Q: What does VASP (HSE06 single points, Freysoldt) give for threefold vacancy beside two Sn in polar HfO2 at Δμ(O) = −4.5 eV?
A: The trap depth of the first electron is 3.22 eV, the optical trap depth of the first electron is 4.85 eV and the binding energy Eb is 0.464 eV.